Computed values

| Formula | Symmetry | System | Functional | Remark | Result | observed |
|---|---|---|---|---|---|---|
| TaW2Co2NiB3 | P21/c | (010) surface, no spin | r²SCAN | - | work function Φ 4.66 eV | - |
| CaGe2O5 | P-1 | - | HSE | - | theoretical E<sub>g</sub> (direct) 4.59 eV; theoretical band gap in the presence of spin-orbit coupling 4.56 eV | - |
| tetragonal GaZn<sub>2</sub>Ta | I4/mmm, No. 139 | - | r²SCAN | - | crystallographic density D<sub>x</sub> 10.22 g/cm³; energy relative to competing phases 170 meV/atom; E<sub>coh</sub> 3.45 eV per atom; electronic DOS g(E<sub>F</sub>) 0.39 per eV per atom | - |
| orthorhombic Ir<sub>2</sub>ZrHf (010) surface | Cmcm, No. 63 | - | r²SCAN | - | work function Φ 3.88 eV | - |
| tetragonal BePt<sub>5</sub>Ta | P4/mmm, No. 123 | - | r²SCAN | - | bulk modulus B 249 GPa | - |
| trigonal Sn<sub>7</sub>Sc<sub>6</sub>Cl<sub>32</sub> | P-3, No. 147 | - | r²SCAN+rVV10 | - | heat of formation -1.87 eV per atom | - |
| triclinic WTa<sub>6</sub>La<sub>8</sub>SiO<sub>32</sub> (1-10) surface | P1, No. 1 | - | r²SCAN | - | surface formation energy 1.04 J/m2 | - |
| tetragonal Pd<sub>2</sub>TlO<sub>4</sub> (101) surface | I4<sub>1</sub>/a, No. 88 | - | r²SCAN | - | surface formation energy 1.37 J/m2 | - |
| tetragonal GaB<sub>4</sub>As<sub>5</sub> | I-4m2, No. 119 | - | r²SCAN+rVV10 | - | theoretical band-gap energy 0.64 eV | - |
| orthorhombic Th<sub>2</sub>Al<sub>16</sub>Cu<sub>12</sub>TlNaO<sub>48</sub> (111) surface | Cmmm, No. 65 | - | r²SCAN | may be polar | surface formation energy 1.78 J/m2 | - |
| Al₄SbSiTe₃ | No. 156 | - | r²SCAN+D4 | - | crystallographic density D<sub>x</sub> 3.97 g/cm³; energy relative to competing phases 37 meV/atom | - |
| SnS2 | Fd-3m | - | r²SCAN+rVV10 | - | crystallographic density D<sub>x</sub> 4.36 g/cm³; energy relative to competing phases -84 meV/atom; E<sub>coh</sub> 3.73 eV per atom | SnS2 (P-3m1): density 4.6 g/cm³ (specific gravity relative to water), cohesive energy 3.49 eV per atom (heats of formation) |
| KSc2W6Si6N18 | C2/m | - | r²SCAN | - | heat of formation -1.13 eV per atom | - |
| tetragonal AlGa<sub>3</sub>In<sub>8</sub>As<sub>12</sub> | I-4, No. 82 | - | HSE | - | theoretical E<sub>g</sub> (direct) 0.73 eV; theoretical band gap in the presence of spin-orbit coupling 0.61 eV | - |
| trigonal Ba<sub>10</sub>O<sub>26</sub>P<sub>6</sub> | P-3, No. 147 | - | a learned potential, harmonic, on a structure that the potential relaxed and DFT didn't | - | lowest zone-center optical phonon frequency (MLIP, imaginary shown as negative) 22 cm^-1; highest Γ-point phonon frequency without LO-TO splitting (machine-learning potential) 1106 cm^-1; MLIP-predicted frequency of the softest cell-doubling mode (negative for an unstable mode) 34 cm^-1; wavenumber of the largest imaginary mode from a machine-learned force field (written as negative, 0 if absent) 0 cm^-1; MLIP maximum phonon frequency 1114 cm^-1; ⟨ω<sub>ph</sub>⟩ (ML potential) 404 cm^-1 | - |
| monoclinic Be<sub>2</sub>ZnMgTe<sub>4</sub> | Pc, No. 7 | - | DD-r²SCANH with spin-orbit coupling | - | difference between the lowest direct and fundamental band gaps (E<sub>dir</sub> − E<sub>g</sub>) in DD-r2SCANH 0.01 eV | - |